DFT results

| compound | space group | system | method | a [Å] | lattice parameter b [Å] | cell length c [Å] | theoretical density [g/cm3] | mean distance to the closest neighbouring atom [Å] | d_min(N–first shell) [Å] |
|---|---|---|---|---|---|---|---|---|---|
| orthorhombic ordered Ta₀.₅Nb₀.₅N | Imm2, No. 44 | -1% (100) biaxial strain | DFT-PBEsol | 2.948 | 5.673 | 5.023 | 11.93 | 2.198 | 2.197 |